DFT results

According to SCAN+rVV10, InGaSSe (Pm) has a hole eff. mass (directional harmonic avg.) of 0.317 m_0.
According to TASK, hexagonal BMg₃N₃ (P6₃/m) has a hole eff. mass (directional harmonic avg.) of 1.908 m_0.
According to LMBJ, orthorhombic ordered AlP₀.₈Sb₀.₂ (Imm2) has a hole eff. mass (directional harmonic avg.) of 0.381 m_0.
According to LAK, orthorhombic HfOPb₂S₃ (Immm) has a hole eff. mass (directional harmonic avg.) of 0.349 m_0.